{"formula": "CaCuO2", "sg": "P2_1/m, no. 11", "xc": "r2SCAN meta-GGA", "electron m* (∥ b) [m₀]": 0.94, "effective mass of electrons at an angle of 10° to [101] [m₀]": 5.2, "effective mass of electrons at an angle of 26° to [10−1] [m₀]": 14}
{"formula": "BrCaPYb", "sg": "R3m, no. 160", "xc": "r2SCAN+rVV10", "volume-normalised absorption cross-section of a small spherical particle in water over 400–700 nm [μm²/μm³]": 6.2, "volume-normalised absorption cross-section of a small spherical particle in water over 700–1350 nm [μm²/μm³]": 5.6}